formula	system	theory	remark	result
gas-phase reaction Si2H6 + HF → SiH3F + SiH4	-	PBE0-D3(BJ)	not checked against measurements; the barrier from the reactants' complex may be much higher	enthalpy of activation, ΔH‡, at T = 298 K for a single step, with separated reactants as the zero of enthalpy 135.6 kJ mol⁻¹; activation entropy ΔS‡ at 298 K and 1 bar, elementary step, referenced to the isolated reactants -129 J/(mol K)
gas-phase reaction Al(N(CH3)2)F2 → AlHF2 + CH3NCH2	-	optB88-vdW//PBE0-D3(BJ)	the same calculation in ωB97M-V missed its lab check on main-group barriers; the saddle lies below the separated products	single-step activation enthalpy at 298 K 141.5 kJ mol⁻¹
gas-phase reaction SnCl3(NEtMe) → SnHCl3 + MeN=CHMe	-	r2SCAN-D4//PBE0-D3(BJ)	not checked against measurements	single-step enthalpy barrier at 298 K 198.6 kJ mol⁻¹
gas-phase reaction HfCpCl3 + SiF(OSiH3)3 → HfCl3F + Si(OSiH3)3(cyclo[CHCHCHCHCH])	second reactant: a molecular model of a fluoride; surface modeled: silica	ωB97M-V//ωB97X-D3(BJ)	not checked against measurements	enthalpic barrier at 298 K from infinitely separated reactants along the singlet reaction path 163.2 kJ mol⁻¹
the gas-phase reaction Ru(Me-amd)2(CO)2 → RuH(Me-amd)(CO)2 + CH3NC(CH3)NCH2	Me-amd: N,N'-dimethylacetamidinate	ωB97M-V//PBE0-D3(BJ)	this method missed its lab check on main-group barriers; the saddle lies below the separated products; a bond opens before this saddle, over an unknown barrier	single-step activation enthalpy at 298 K 126.8 kJ mol⁻¹
gas-phase reaction Zr(NHtBu)4 → Zr(NH2)(NHtBu)3 + Me2C=CH2	-	PBE0-D3(BJ)	not checked against measurements	single-step enthalpy barrier at 298 K 267.1 kJ mol⁻¹; one-step activation entropy at 298 K and 1 bar 1 J/(mol K)
gas-phase reaction Zr(nBu)Cl3 → ZrHCl3 + C4H8	C4H8: 1-butene	PBE0-D3(BJ)	not checked against measurements; the saddle lies below the separated products	single-step enthalpy barrier at 298 K 110.3 kJ mol⁻¹; one-step activation entropy at 298 K and 1 bar -14 J/(mol K)
the gas-phase abstraction Ga(CH3)3 + H → Ga(CH2)(CH3)2 + H2	-	PBE0-D3(BJ)//ωB97X-D3(BJ)	the same calculation in ωB97M-V missed its lab check on activation energies	enthalpic barrier at 298 K from infinitely separated reactants along the doublet reaction path 18.8 kJ mol⁻¹
gas-phase reaction Ti(OMe)3(OiPr) → TiH(OMe)3 + Me2CO	-	ωB97M(2)//PBE0-D3(BJ)	not checked against measurements; the saddle lies below the separated products	single-step enthalpy barrier at 298 K 186.6 kJ mol⁻¹
gas-phase protolysis Mo(CH2CHCH2)Cp(CO)2 + CH3OH → Mo(CH3O)Cp(CO)2 + CH3CHCH2	-	PBE0-D3(BJ)//ωB97X-D3(BJ)	the same calculation in ωB97M-V missed its lab check on activation energies; part of the path wasn't followed, so the barrier may be higher	enthalpic barrier at 298 K from infinitely separated reactants along the singlet reaction path 84.9 kJ mol⁻¹
the gas-phase reaction SiCl(CH3)3 + Si(NH2)3 → Si(CH3)3 + SiCl(NH2)3	second reactant: a molecular model of a K centre, which is a threefold Si with an unpaired electron; surface modeled: silicon nitride	PBE0-D3(BJ)//ωB97X-D3(BJ)	not checked against measurements	enthalpic barrier at 298 K from infinitely separated reactants along the doublet reaction path 42.6 kJ mol⁻¹
gas-phase reaction Zr(NHEt)(NMe2)3 → Zr(NH2)(NMe2)3 + C2H4	-	r2SCAN-D4//PBE0-D3(BJ)	not checked against measurements	single-step enthalpy barrier at 298 K 258.1 kJ mol⁻¹